amorphous In-Ga-Zn-O (In:Ga:Zn = 1:1:2), O atom (neighbours Zn at 1.89 Å (which has 4 O), Zn at 1.91 Å (4 O), In at 2.03 Å (6 O)), quenched, defect-free, sample ID 5, 1 eV broadening applied, energy calibrant: measured ZnO peak | r²SCAN with half a core hole (remark: such values missed their lab check; a learned potential made the glass) | peak energy of the O K-edge absorption (5th of 6 peaks) 542.8 eV | peak energy of the O K-edge absorption (6th of 6 peaks) 545.2 eV
gas-phase ligand exchange SiH2I2 + Al(N(CH3)2)3 → SiH2IN(CH3)2 + Al(N(CH3)2)2I | r²SCAN-D4//ωB97X-D3(BJ) (remark: not checked against measurements) | reaction enthalpy at 298 K -62.6 kJ/mol
amorphous indium-zinc oxide (1:1 In:Zn), O atom (of a hydroxyl; neighbours Zn at 2.00 Å (which has 4 O), In at 2.20 Å (5 O), In at 2.22 Å (5 O); H at 1.009 Å; 1.01 Å from the defect) at an O vacancy holding two H (charge +2; as one H on metal and a hydroxyl; the missing O was bonded to 2 In and 2 Zn; nearest metals Zn at 1.9 Å, In at 2.1 Å, Zn at 2.6 Å, In at 3.0 Å and In at 3.6 Å) | LAK on r²SCAN geometries (remark: such values missed their lab check; a learned potential made the glass) | quadrupole coupling C_Q of ¹⁷O -4.15 MHz | field-gradient asymmetry η 0.34
initially bare GaN(10-10), after replacing 2 N by 3 O at 2.0 places per nm², 0.99 nm² surface cell | HSE06//r²SCAN+rVV10 | highest occupied level of the slab's upper half (relative to vacuum) -7.30 eV | lowest unoccupied level of the slab's upper half (relative to vacuum) -4.48 eV
SiH$_{3}$SiHSiH$_{3}$* on TaSi$_{2}$(10$\bar{1}$2) (Si-terminated) with 7.9 Br per nm² pre-adsorbed, surface cell area 1.53 nm² | r²SCAN+rVV10//rev-vdW-DF2 (remark: the same calculation in rev-vdW-DF2 missed its lab check on clean surfaces; the surface itself rearranges; an adsorbed state may be short-lived; an adsorbate has partly split; the layer has a lower arrangement that the search missed; may include a further rebuilding of the surface) | change in adsorption energy from the clean surface (positive if weaker) 2.10 eV
copper (space group Fm$\bar{3}$m), under uniaxial tension along [211], all other stress components relaxed | PBEsol (remark: past the first instability in r2SCAN) | true tensile stress (at 10% tensile strain) 12.4 GPa | true tensile stress (at 12.5% tensile strain) 13.9 GPa | true tensile stress (at 15% tensile strain) 14.8 GPa | true tensile stress (at 17.5% tensile strain) 15.3 GPa | true tensile stress (at 20% tensile strain) 15.4 GPa | true tensile stress (at 22.5% tensile strain) 15.2 GPa
a-In$_{2}$O$_{3}$ with interstitial H, avg. over sites | HSE06 + transition-state theory with r²SCAN prefactors (remark: a learned potential made the glass; not checked against measurements; leaves out hops that are too fast for the theory, which lowers the mean) | log10 of the lowest-barrier hop's rate per second (charge +1, the proton moves to another O, at 400 °C) 9.2
amorphous In-Ga-Zn-O (In:Ga:Zn = 2:1:1), O atom (bonded to 1 In and 3 Ga; 3.14 Å from the defect) at two interstitial H from a split H2 (charge 0; as one H on metal and a hydroxyl; the metals nearest to either H are In at 1.7 Å, Zn at 2.5 Å, Ga at 2.6 Å, In at 2.6 Å and Ga at 3.0 Å) | LAK on r²SCAN geometries (remark: such values missed their lab check; a learned potential made the glass; the structure isn't a minimum in HSE06) | quadrupole coupling C_Q of ¹⁷O 1.71 MHz
gaseous ZrCpMe, name: (cyclopentadienyl)(methyl)zirconium | binary-encounter-Bethe (BEB) theory on G0W0 levels//ωB97X-D3(BJ) (remark: not checked against measurements) | peak total electron-impact ionization cross section 22.3 Å² | electron energy at the peak of the ionization cross section 66 eV
Ni substituting for Sc at the Σ5 (310)[001] symmetric tilt grain boundary in L12 Al3Sc, 1.89 solute atoms per nm² | LAK + Landauer transport (remark: the same calculation in r2SCAN missed its lab check on pure metals' clean boundaries; may not be converged) | specific resistance added to the clean boundary's 0.42 fΩ m² | specific resistance 2.23 fΩ m² | mean electron reflection probability 56.3 % | Landauer conductance per area 0.2520 ×10¹⁵ S/m²
freestanding HfO$_{2}$ membrane with (112) faces and 8 cation layers, derived from the tetragonal P42/nmc polymorph, indexing cell 3.6 Å × 3.6 Å × 5.2 Å, HF uptake of 1 per 36 Å² per side | PBEsol on r²SCAN+rVV10 geometries (remark: not checked against measurements; the bare film is only metastable; it may have no barrier to the lower form; only metastable) | energy change from the bare film (per HF taken up, negative if favorable) -2.934 eV
reaction MoO2(acac)2* → MoO2(acac)* + acac* on Mo(110) precovered with 1.1 acac per nm², 1.75 nm² cell, acac: acetylacetonate | RPBE//rev-vdW-DF2 (remark: the barrier may be far too high, as the path may not begin at the reactant's lowest pose; the search may have missed a lower arrangement of the layer; the clean surface's value is doubtful) | energy of the transition state less that on the clean surface, both relative to the gas 0.60 eV
the reaction Si2H6* → 2 SiH3* on Si-terminated NbSi2(10-12) precovered with 3.9 N(CH3)2 per nm², 1.53 nm² cell | RPBE//rev-vdW-DF2 (remark: not checked against measurements; the layer rearranges into a higher form than its reference, and a lower one may exist; an adsorbed state may be short-lived) | reaction energy (each species adsorbed separately) -0.26 eV
uncoated rutile-phase TiO$_{2}$(110), ordered monolayer of the amine C6H7N (R-NH2 → RNH2*, R = phenyl) | r²SCAN+rVV10 on rev-vdW-DF2 geometries (remark: not checked against measurements; sensitive to the slab's thickness; a small difference, which magnifies errors; at one density or more, not every molecule is bonded to the surface) | reaction energy per added molecule (on going from 3.49 to 5.23 per nm², negative if favourable) -0.5 eV
amorphous In-Ga-Zn oxide (In:Ga:Zn = 2:2:1), O atom (of a hydroxyl; neighbours Ga at 1.97 Å (which has 5 O), Ga at 1.99 Å (5 O), Zn at 2.37 Å (5 O); H at 0.990 Å; 0.99 Å from the defect) at interstitial H (charge +1; as a hydroxyl; nearest metals Ga at 2.3 Å, Ga at 2.5 Å, Ga at 2.5 Å, In at 2.6 Å and Zn at 3.0 Å), 1 eV broadening, energy scale calibrated to ZnO's measured peak | r²SCAN with a full core hole (remark: not checked against measurements; a learned potential made the glass) | peak cross-section of the O K-edge absorption (1st of 3 peaks) 1.26 Mb | peak cross-section of the O K-edge absorption (2nd of 3 peaks) 1.24 Mb | peak cross-section of the O K-edge absorption (3rd of 3 peaks) 0.42 Mb
α-cristobalite SiO2(101) with 4.9 single silanols per nm², reaction O-BMe2* + NH3 → O-BMe(NH2)* + CH4 (co-reactant's ligand exchange; following O-H* + BMe3 → O-BMe2* + CH4; the grafted B is bonded to one O of the surface), 1.63 nm² cell | HSE06-D3(BJ)//r²SCAN+rVV10 (remark: not checked against measurements) | adsorption energy before reaction (negative if bound) -1.03 eV | reaction energy (from the separated reactants to the separated products) -1.29 eV | reaction energy (from the separated reactants to the separated products, at the best site found) -1.39 eV | reaction energy (from the separated reactants to the adsorbed products, before desorption) -1.48 eV | desorption energy of the gaseous product 0.20 eV
zinc blende GaN with Li on 4.17% of the cation sites and Si on 8.33% of the cation sites, stress-free, one quasi-random Ga42Si4Li2N48 cell | LDA (remark: not checked against measurements) | energy relative to the wurtzite phase 38.6 meV per formula unit
Al(C2H5)2(EtCp) adsorbed on Al-terminated NiAl(100) | RPBE//rev-vdW-DF2 (remark: the same calculation in rev-vdW-DF2 missed its lab check; an adsorbate's ring lies on the surface, and has nearly left its metal; some starts fell apart, so it may be short-lived) | adsorption energy (negative if bound) -0.89 eV | formation energy (against Al(s), CH4(g) and H2(g)) 10.35 eV
ScF3(100) at its fivefold site, top Sc atom (originally bonded to 5 F) carrying 3 CH3COO (the surface has 3 F fewer), 1.62 nm² cell | r²SCAN+rVV10 (remark: a state may be metastable; includes a rearrangement of the surface) | Bader charge of the Sc atom 2.25 e | total Bader charge of the ligands -2.13 e | outward displacement of the Sc atom 0.12 Å | length of the Sc atom's shortest bond to the surface 2.00 Å | number of the Sc atom's remaining bonds to the surface 3
elemental silicon, (Se$_{\mathrm{Si}}$–Au$_{\mathrm{Si}}$) defect complex, total spin moment of 1 μB in the 0 charge state and 0 μB in the -1 charge state | HISS (remark: from an extrapolated curve; such barriers missed their lab check, and real ones can be far lower) | classical capture barrier from the configuration-coordinate curves (hole capture at charge -1) 1.56 eV
pristine p(2×2)-reconstructed Ge(100) with buckled dimers, N atom (in C6H18N3Sn; bonded to 2 C and Sn) of the adsorbed product of the step Sn(NMe2)4 → Sn(NMe2)3* + NMe2*, adsorbate coverage of 0.78 per nm² | HSE06 ΔSCF on r²SCAN+rVV10 geometries (remark: not checked against measurements; the product may have lower forms) | core-level N 1s binding-energy shift (relative to N bonded to 2 C and Sn in gaseous Sn(NMe2)4) -0.04 eV
CoCl$_{2}$(10$\bar{1}$4) with a single extra CoCl$_{2}$ formula unit, reaction CoBr* + Cl* + HBr(g) → CoBr2* + HCl(g) at the added Co atom (originally bonded to 4 Cl), 1.49 nm² surface cell | HSE06-D3(BJ)//r²SCAN+rVV10 (remark: not checked against measurements) | reaction energy of the ligand's uptake -0.08 eV
short-circuited Mo(110)/Hf$_{0.5}$Zr$_{0.5}$O$_{2}$(001)/Mo(110) capacitor with a polar Pca2_1 film, 8 cation planes thick, ordered alloy, bcc Mo strained to fit the film, abrupt single-domain model, polarization counted from cubic fluorite, with Al in place of the metal of the electrode's first plane at its top interface, polarized toward the top interface, at the interface that the polarization points away from | r²SCAN+rVV10 (remark: not checked against measurements) | areal density of contacts from the film's O to the electrode's Mo 18.9 per nm² | shortest length of contacts from the film's O to the electrode's Mo 2.08 Å | mean length of contacts from the film's O to the electrode's Mo 2.19 Å | areal density of contacts from the film's Hf to the electrode's Mo 12.6 per nm² | shortest length of contacts from the film's Hf to the electrode's Mo 2.93 Å | mean length of contacts from the film's Hf to the electrode's Mo 3.39 Å
adsorbate-free hexagonal La$_{2}$O$_{3}$(0001), B atom (in B2H6; bonded to 4 H, and to La of the surface) of reacted B2H6 (rearranged), adsorbate coverage of 0.83 per nm² | HSE06 ΔSCF on r²SCAN+rVV10 geometries (remark: not checked against measurements; other products may be lower; a little less sure, as it converged slowly) | core-level B 1s binding-energy shift (relative to B bonded to 4 H and B in gaseous B2H6) -3.86 eV
bare (111)-oriented platinum surface, Cl atom (in Cl3Ti; bonded to Ti) of the adsorbed product of the step TiCl4 → TiCl3* + Cl*, adsorbate coverage of 0.94 per nm² | r²SCAN on r²SCAN+rVV10 geometries (remark: the program warned about the relaxation's electronic state; the product may have lower forms) | Bader charge of Cl (ground state) -0.53 e | Bader charge of Cl (with the core hole, counting its charge) 0.05 e | adsorbate's gain of Bader electrons with the core hole (which overstates the charge transfer) 0.65
aluminium (space group Fm$\bar{3}$m), Re randomly substituted for Al, mean over directions with stationary atoms, 12.0 defects for every 100 sites of the host lattice | PBEsol + Kubo-Greenwood | residual resistivity 92.6 μΩ cm | residual resistivity per defect concentration 7.7 μΩ cm per % of sites
monoclinic zirconium(IV) oxide, (V$_{\mathrm{O}}$–Cl$_{\mathrm{O}}$) defect complex, charge 0, spin 1/2, on the O site with 3 Zr at a mean 2.09 Å and the O site with 3 Zr at a mean 2.09 Å, about C1 symmetry, nucleus: Zr with 7 O at 2.07 to 2.27 Å, 3.09 Å from the atom with the most spin | HSE06 (remark: hardly checked against measurements for such a metal; the orbital term is left out, and may be large; the isotropic part lacks core polarization) | axial ⁹¹Zr hyperfine coupling b (A∥ = a + 2b) -7.17 MHz
Al diffusion along the (11-24)[1-100] symmetric tilt grain boundary in hcp Ru | r2SCAN (remark: this method missed its lab check) | migration barrier of the pair of substitutional Al and a vacancy on Ru sites (along [1-100]) 1.64 eV | migration barrier of the pair of substitutional Al and a vacancy on Ru sites (along [22-4-3]) 1.65 eV | migration barrier of the Al interstitial or interstitialcy (along [1-100]) 2.33 eV | migration barrier of the Al interstitial or interstitialcy (along [22-4-3]) 1.97 eV
alpha-aluminum(III) oxide (space group R$\bar{3}$c), (Y$_{\mathrm{Al}}$–Mg$_{\mathrm{Al}}$) defect complex, charge 0, spin 1/2, about C1 symmetry, nucleus: Al with 6 O at 1.85 to 1.98 Å, 1.87 Å from the atom with the most spin | HSE06 (remark: the isotropic part lacks core polarization) | isotropic ²⁷Al hyperfine coupling a -15.9 MHz | axial ²⁷Al hyperfine coupling b (A∥ = a + 2b) 0.84 MHz
Pd substituting for Cu at the Σ5 (310)[001] symmetric tilt grain boundary in θ-CuAl$_{2}$, one impurity atom per 0.91 nm² | PBEsol (remark: not checked against measurements) | Rice-Wang change in the work of separation per solute atom (negative if embrittling) (solute left where the cleavage finds it) 0.18 eV
amorphous Ga-Zn oxide (Ga:Zn = 1:2), Zn atom (bonded to 4 O; 3.87 Å from the defect) at an O vacancy (charge +2; the missing O was bonded to 1 Ga and 2 Zn; nearest metals Zn at 1.8 Å, Ga at 1.9 Å, Zn at 2.2 Å, Ga at 3.1 Å and Zn at 3.4 Å) | r2SCAN (remark: such values missed their lab check; a learned potential made the glass; includes a lasting rearrangement of the glass) | quadrupole coupling C_Q of ⁶⁷Zn 20.5 MHz | field-gradient asymmetry η 0.82
reaction Ir(C2H4)2(acac)* → Ir(C2H4)2* + acac* on Ir(111) precovered with 2.5 acac per nm², 1.61 nm² cell, acac: acetylacetonate | harmonic transition-state theory on r²SCAN+rVV10//rev-vdW-DF2 (remark: the same calculation in rev-vdW-DF2 missed its lab check on clean surfaces' barriers; the barrier may be far too high, as the path may not begin at the reactant's lowest pose; may be too fast, as any rise to the separated fragments isn't counted) | log10 of the forward rate constant in s⁻¹ (200 °C) -1.9 | log10 of the forward rate constant in s⁻¹ (300 °C) 0.0 | log10 of the forward rate constant in s⁻¹ (400 °C) 1.4 | log10 of the reaction probability per collision from the gas (300 °C, if the layer doesn't block it) -9.1